gaseous TeEt2, name: diethyltellurium by ωB97M-V without VV10//ωB97X-D3(BJ) -> molecular dipole moment 1.45 D
InP in F-43m, [210] tensile deformation with full transverse and shear relaxation by r²SCAN -> strain energy at 27.5% tensile strain 332.7 meV atom⁻¹